First-principles data

rhombohedral K$_3$RbMgAs$_2$ (R3m) / DFT (PBEsol) / elastic constant C13 6.45 GPa / elastic constant C33 34.42 GPa / elastic constant C44 4.58 GPa / Poisson's ratio (Hill average) 0.294 / longitudinal speed of sound in a polycrystal 3.224 km/s / transverse speed of sound in a polycrystal 1.742 km/s
tetragonal Zr$_3$Pt$_4$P$_4$ (I$\bar{4}$2m) / DFT (PBEsol) / elastic constant C13 113.3 GPa / elastic constant C33 166.5 GPa / elastic constant C44 51.63 GPa / Poisson's ratio (Hill average) 0.365 / longitudinal speed of sound in a polycrystal 4.450 km/s / transverse speed of sound in a polycrystal 2.054 km/s
rhombohedral MgSrPdAg (R3m) / DFT (PBEsol) / elastic constant C13 23.09 GPa / elastic constant C33 56.96 GPa / elastic constant C44 19.05 GPa / Drude plasma energy (mean over directions) 5.116 eV / Drude plasma energy (in the basal plane) 5.554 eV / Drude plasma energy (along c) 4.101 eV
tetragonal CdHgZn$_2$S$_4$ (I$\bar{4}$) / DFT (PBEsol) / elastic constant C13 59.48 GPa / elastic constant C33 85.60 GPa / elastic constant C44 34.72 GPa / Poisson's ratio (Hill average) 0.342 / longitudinal speed of sound in a polycrystal 4.334 km/s / transverse speed of sound in a polycrystal 2.123 km/s
tetragonal MnFeZn$_4$ (P4/mmm) / DFT (PBEsol) / elastic constant C13 104.3 GPa / elastic constant C33 143.5 GPa / elastic constant C44 76.73 GPa / largest spin moment on one atom 2.653 μB / Poisson's ratio (Hill average) 0.324 / longitudinal speed of sound in a polycrystal 4.822 km/s
HfPtNi2 (P4/mmm) / HSE06 hybrid DFT / elastic constant C13 156.3 GPa / elastic constant C33 292.0 GPa / elastic constant C44 126.5 GPa / Poisson's ratio (Hill average) 0.295 / longitudinal speed of sound in a polycrystal 4.839 km/s / transverse speed of sound in a polycrystal 2.608 km/s
Ca2PBr (R-3m) / DFT-LDA / elastic constant C13 25.50 GPa / elastic constant C33 63.52 GPa / elastic constant C44 26.02 GPa / Poisson's ratio (Hill average) 0.242 / longitudinal speed of sound in a polycrystal 4.967 km/s / transverse speed of sound in a polycrystal 2.899 km/s
hexagonal InAl$_3$S$_4$ (P6$_3$mc) / rVV10 / elastic constant C13 12.50 GPa / elastic constant C33 40.85 GPa / elastic constant C44 9.27 GPa / Poisson's ratio (Hill average) 0.267
tetragonal PoGa$_2$Se$_4$ (I4/m) / DFT (PBEsol) / elastic constant C13 10.64 GPa / elastic constant C33 80.25 GPa / elastic constant C44 17.07 GPa / Poisson's ratio (Hill average) 0.150 / longitudinal speed of sound in a polycrystal 2.823 km/s / transverse speed of sound in a polycrystal 1.812 km/s
hexagonal MgPtP (P$\bar{6}$m2) / DFT (PBEsol) / elastic constant C13 65.26 GPa / elastic constant C33 89.71 GPa / elastic constant C44 18.24 GPa / Drude plasma energy (mean over directions) 6.322 eV / Drude plasma energy (in the basal plane) 6.880 eV / Drude plasma energy (along c) 5.025 eV
hexagonal ScTeH (P$\bar{6}$m2) / DFT (PBEsol) / elastic constant C13 48.56 GPa / elastic constant C33 169.0 GPa / elastic constant C44 76.83 GPa / Poisson's ratio (Hill average) 0.198 / longitudinal speed of sound in a polycrystal 5.344 km/s / transverse speed of sound in a polycrystal 3.281 km/s
tetragonal Na$_2$HgSiSe$_4$ (I$\bar{4}$2m) / HISS / elastic constant C13 13.26 GPa / elastic constant C33 92.20 GPa / elastic constant C44 9.70 GPa / Poisson's ratio (Hill average) 0.315 / longitudinal speed of sound in a polycrystal 3.020 km/s / transverse speed of sound in a polycrystal 1.569 km/s
tetragonal AgInSiSe$_4$ (I$\bar{4}$) / DFT (PBEsol) / elastic constant C13 26.95 GPa / elastic constant C33 49.32 GPa / elastic constant C44 24.46 GPa / Poisson's ratio (Hill average) 0.269 / longitudinal speed of sound in a polycrystal 3.350 km/s / transverse speed of sound in a polycrystal 1.883 km/s
CsCaP (P4/nmm) / optB88-vdW / elastic constant C13 17.71 GPa / elastic constant C33 40.25 GPa / elastic constant C44 8.69 GPa / Poisson's ratio (Hill average) 0.281 / longitudinal speed of sound in a polycrystal 3.680 km/s / transverse speed of sound in a polycrystal 2.030 km/s
trigonal B$_3$AlP$_2$Sb$_2$ (P3m1) / HISS / elastic constant C13 36.38 GPa / elastic constant C33 309.7 GPa / elastic constant C44 73.87 GPa / Poisson's ratio (Hill average) 0.190 / Vickers hardness (empirical estimate) 13.94 GPa / longitudinal speed of sound in a polycrystal 7.300 km/s
rhombohedral Mg$_2$Cd$_2$BeTe$_5$ (R3m) / DFT (PBEsol) / elastic constant C13 28.68 GPa / elastic constant C33 75.13 GPa / elastic constant C44 11.91 GPa / Poisson's ratio (Hill average) 0.347 / longitudinal speed of sound in a polycrystal 3.511 km/s / transverse speed of sound in a polycrystal 1.699 km/s